When AlGa2Ag3Se6 (I-4) is calculated with r2SCAN, the highest polar longitudinal frequency is 363 cm-1.